Simulation summary

hybrid DFT (HSE06) predicts that a P-on-B substitution in c-boron arsenide (1-in-27 replacement) (remark: doubtful: it includes the strain energy of another functional's geometry) has a substitution energy E$_{sub}$ of 3.97 eV.

r2SCAN+rVV10 gives W substituting for Ir in Cr3Ir (Pm-3n) (1 in 8) a substitution energy E$_{sub}$ of 0.85 eV.

BLYP gives a W-on-Ti substitution in TiCuAl$_{6}$ (P4/mmm) (1-in-4 replacement) (remark: doubtful: it includes the strain energy of another functional's geometry) a substitution energy E$_{sub}$ of 1.21 eV.

DFT (PBEsol) gives Hg substituting for Cd in Mg3CdO4 (Pmn21) (1 in 4) a substitution energy E$_{sub}$ of 1.56 eV.

DFT (r2SCAN) predicts that an In-on-Zn substitution (site 3 of 3) in La$_{2}$CuZn$_{4}$Ga$_{3}$ (C222) (1-in-12 replacement) (remark: doubtful) has a substitution energy E$_{sub}$ of -0.21 eV.

SevenNet-0 (machine-learned potential) predicts that Co substituting for Cu in LaCu2Al3 (P6/mmm) (1 in 18) has a substitution energy E$_{sub}$ of -0.22 eV.

BEEF-vdW gives a Zn-on-In substitution (site 1 of 2) in TaPt$_{12}$In$_{3}$ (P4/mmm) (1-in-6 replacement) (remark: doubtful: it includes the strain energy of another functional's geometry) a substitution energy E$_{sub}$ of 0.27 eV.

rev-vdW-DF2 gives a Ti-on-Ta substitution (next to 6 Al and 6 Ta) in Ta$_{2}$Al (I4$_{1}$/amd) (1-in-16 replacement) (remark: doubtful: it includes the strain energy of another functional's geometry) a substitution energy E$_{sub}$ of -0.35 eV.

DFT (r2SCAN) gives a Te-on-Ag substitution (5-fold site) in Ag$_{6}$GeSO$_{8}$ (I4$_{1}$/amd) (1-in-12 replacement) a substitution energy E$_{sub}$ of 0.26 eV.

DFT (LDA) gives Se substituting for S (site 2 of 8) in ZrTi2SnS8 (P3m1) (1 in 24) (remark: doubtful: it includes the strain energy of another functional's geometry) a substitution energy E$_{sub}$ of 0.68 eV.

hybrid DFT (HSE06) gives an Al-on-Ga substitution in Ta$_{4}$GaTe$_{4}$Se$_{4}$ (F$\bar{4}$3m) (1-in-4 replacement) a substitution energy E$_{sub}$ of -0.27 eV.

DFT (PBEsol) predicts that I substituting for Se (site 1 of 2) in Cu3PS2Se2 (Pmn21) (1 in 8) has a substitution energy E$_{sub}$ of 0.87 eV.

DFT (r2SCAN) predicts that an In-on-Zr substitution in polar orthorhombic zirconia (1-in-8 replacement) has a substitution energy E$_{sub}$ of 8.08 eV.

DFT (r2SCAN) gives Lu substituting for Ti in Ti2Rh (I4/mmm) (1 in 18) a substitution energy E$_{sub}$ of 1.06 eV.

hybrid DFT (HSE06) predicts that an Au-on-Rh substitution (site 1 of 3) in La$_{2}$Rh$_{5}$B$_{4}$ (Fmmm) (1-in-15 replacement) has a substitution energy E$_{sub}$ of 2.40 eV.

DFT (r2SCAN) predicts that Re substituting for Mo (site 2 of 2) in β′-MoO3 (P21/c) (1 in 8) (remark: doubtful) has a substitution energy E$_{sub}$ of 1.47 eV.

DFT (LDA) gives Al substituting for Ni in MgNi2P2 (I4/mmm) (1 in 10) (remark: doubtful: it includes the strain energy of another functional's geometry) a substitution energy E$_{sub}$ of 1.49 eV.

MACE-MPA-0 (machine-learned potential) gives a Co-on-Pd substitution (10-fold site) in Ca$_{2}$Pd$_{6}$Sb (C2/m) (1-in-24 replacement) a substitution energy E$_{sub}$ of 1.17 eV.

DFT (PBEsol) gives a Ta-on-Zr substitution in ZrIr$_{2}$ (I4$_{1}$/amd) (1-in-8 replacement) a substitution energy E$_{sub}$ of 0.29 eV.

optB88-vdW gives a Ta-on-Ti substitution in delta′-dititanium nitride (1-in-20 replacement) (remark: doubtful: it includes the strain energy of another functional's geometry) a substitution energy E$_{sub}$ of 0.78 eV.

MS0 gives a P-on-As substitution (9-fold site) in CaRh$_{6}$As$_{4}$ (P$\bar{6}$m2) (1-in-12 replacement) (remark: doubtful: it includes the strain energy of another functional's geometry) a substitution energy E$_{sub}$ of -0.29 eV.

AM05 predicts that a Te-on-I substitution (2-fold site) in Cd$_{3}$SbClI$_{2}$ (Pm) (1-in-8 replacement) (remark: doubtful: it includes the strain energy of another functional's geometry) has a substitution energy E$_{sub}$ of 1.35 eV.

DFT (r2SCAN) gives Te substituting for S (next to 3 Cd and 3 Pb) in Pb2CdS3 (P-3m1) (1 in 27) a substitution energy E$_{sub}$ of 0.77 eV.

DFT (r2SCAN) predicts that a Sn-on-Si substitution in SrRhCoSi$_{2}$ (I$\bar{4}$m2) (1-in-10 replacement) has a substitution energy E$_{sub}$ of 0.99 eV.

DFT (r2SCAN) predicts that a Cl-on-F substitution (3-fold site) in LiSr$_{3}$Be$_{3}$B$_{3}$O$_{9}$F$_{4}$ (R3m) (1-in-8 replacement) has a substitution energy E$_{sub}$ of 4.50 eV.

r2SCAN+rVV10 predicts that In substituting for Ga (site 3 of 7) in Ga7P5Sb2 (Cm) (1 in 21) has a substitution energy E$_{sub}$ of 0.12 eV.

rev-vdW-DF2 predicts that an antimony dopant on a vanadium site in hexagonal S<sub>2</sub>Te<sub>2</sub>VW (P-6m2) (substituted fraction x = 1/4) has a substitution energy E$_{sub}$ of 2.95 eV.

r2SCAN+D3(BJ) gives Cl substituting for Se (6-fold site) in Bi8Se3 (C2/m) (1 in 9) (remark: doubtful) a substitution energy E$_{sub}$ of -0.22 eV.

DFT (r2SCAN) gives a Hg-on-In substitution (site 1 of 3) in In$_{3}$GaAl$_{3}$P$_{7}$ (R3m) (1-in-9 replacement) a substitution energy E$_{sub}$ of 1.66 eV.

hybrid DFT (HSE06) gives a S-on-O substitution in Cu$_{6}$InO$_{8}$ (I4/mmm) (1-in-16 replacement) a substitution energy E$_{sub}$ of 1.99 eV.

OFR2 predicts that a Sn-on-Al substitution (6-fold site) in Sc$_{3}$Cu$_{2}$Al$_{7}$ (C2/m) (1-in-21 replacement) (remark: doubtful: it includes the strain energy of another functional's geometry) has a substitution energy E$_{sub}$ of 0.71 eV.

optPBE-vdW predicts that an Au-on-Mg substitution in Ba$_{2}$MgAg$_{7}$ (P$\bar{4}$m2) (1-in-4 replacement) (remark: doubtful: it includes the strain energy of another functional's geometry) has a substitution energy E$_{sub}$ of -0.16 eV.